DFT results

Calculations on Bi2LaBa3 [No. 71] with MACE-MPA-0 (machine-learned potential) yield a bulk modulus of 23 GPa.